1. CsLaMgSe3 [No. 63]: r²SCAN+rVV10 volume 33.6 Å³ per atom
2. Cu4Au [No. 87]: r²SCAN volume 12.7 Å³ per atom
3. LiNbSe3 [Cc]: r²SCAN volume 24.1 Å³ per atom
4. LiHfPdIn [No. 216]: r²SCAN volume 16.9 Å³ per atom
5. Ce5PrN6 [No. 12]: r²SCAN volume 16.6 Å³ per atom
6. LaIr4Ga [No. 191]: r²SCAN volume 17.7 Å³ per atom
7. Y2TaC2 [C2/c]: r²SCAN volume 17.3 Å³ per atom
8. CaPd2Sb [No. 62]: r²SCAN volume 21.1 Å³ per atom
9. LaCeAsO2 [No. 107]: r²SCAN volume 19.3 Å³ per atom
10. NaLiReF6 [No. 163]: r²SCAN volume 12.7 Å³ per atom
11. Y6CN2S2 [No. 12]: r²SCAN volume 19.1 Å³ per atom
12. RaO [Fm-3m]: r²SCAN volume 23.5 Å³ per atom